{"compound": "Pd2Cd5In", "space_group": "P3m1", "method": "AM05", "remark": "doubtful: it includes the strain energy of another functional's geometry", "energy of mixing from PdIn3 and PdCd3 in the Cmcm structure [meV/atom]": -18.51}